Simulation summary

[HSE06 (relaxed in HSE06)] H interstitial in 4:1:1 (In:Ga:Zn) amorphous In-Ga-Zn oxide, mean over sites (remark: a learned potential made the glass; not checked against measurements; only 5 of 28 sites gave a value; in r2SCAN it would probably ionise first at most sites; a larger cell would probably lower r2SCAN's barrier at most sites): lowest single-hop barrier (charge -1, from H on metal to a hydroxyl) = 1.22 eV
[HSE] H interstitial in 2:3:1 (In:Ga:Zn) amorphous In-Ga-Zn oxide, mean over 3 sites with 2 Ga around the hydroxyl's O (remark: a learned potential made the glass; not checked against measurements): lowest single-hop barrier (charge +1, the proton moves to another O) = 0.55 eV
[DD-PBE0] H_i in a-Ga-Zn-O (Ga:Zn = 1:1), mean over sites (remark: a learned potential made the glass; not checked against measurements; in r2SCAN it would probably ionise first at some sites): lowest single-hop barrier (charge -1, H moves among the metals) = 0.81 eV
[HSE06 (relaxed in HSE06)] O vacancy holding one H in amorphous Ga-Zn oxide (Ga:Zn = 2:1), mean over sites (remark: a learned potential made the glass; not checked against measurements): lowest single-hop barrier (charge +1, from H on metal to a hydroxyl) = 1.37 eV, lowest single-hop barrier (charge +1, H moves among the metals) = 1.87 eV